First-principles data

compound	system	method	remark	slab HOMO energy vs. vacuum before the reaction step [eV]	position of the slab's lowest empty level prior to reaction, with the vacuum level set to zero [eV]	highest occupied orbital energy ε_HOMO of the slab relative to E_vac (post-step, any volatile product removed) [eV]
Si(100)-(2×1), with one F on each dimer atom	etch step (*Si)2(*SiF)Si• + NF3(g) → (*Si)2(*SiF)SiF + NF2(g) (the dangling bond taking F from NF3), 1.18 nm² cell	r2SCAN+rVV10	its k-points omit Γ, so the gap may be too wide	-6.46	-5.38	-6.77